{"compound": "underdense amorphous InGaZnO4 of density 4.75 g/cm³", "system": "O atom (neighbours Zn at 1.89 Å (which has 3 O), Ga at 1.92 Å (4 O), Ga at 2.13 Å (5 O), In at 2.22 Å (5 O); 1.81 Å from the defect) at an O vacancy (charge +2; the missing O was bonded to 1 In, 1 Ga and 2 Zn; nearest metals Zn at 2.0 Å, Ga at 2.1 Å, Zn at 2.1 Å, In at 2.9 Å and Zn at 3.1 Å)", "method": "r2SCAN with a full core hole", "remark": "such values missed their lab check; a learned potential made the glass", "O K-edge absorption onset shift relative to the same atom without the defect [eV]": 0.81, "shift in the center of gravity of the O K-edge absorption relative to the same atom without the defect [eV]": 0.20}